Compound  Case  Functional  Remark  Doping reaction energy (reactant: bixbyite Y2O3, by-product: monoclinic HfO2) [eV per Y]
isolated slab with 6 metal-atom layers built from bulk ferroelectric Pca21 Hf0.5Zr0.5O2 in the (111) orientation  polar axis c, Hf and Zr in alternate planes, 1×2 cell, with 2 × (OH⁻ added on the positive face and H⁺ added on the negative face), doped with 2 Y for Hf and 1 O vacancy per 91 Å² cell, dopants in the middle layers  LDA on r2SCAN+rVV10 geometries  not checked against measurements  0.570